{"compound": "Pb4Te3Se", "space_group": "Pm-3m", "method": "GGA-PBEsol", "remark": "doubtful: the cell and its end members may not have kept one structure", "energy of mixing from PbSe and PbTe in the Fm-3m structure [meV/atom]": 23.02}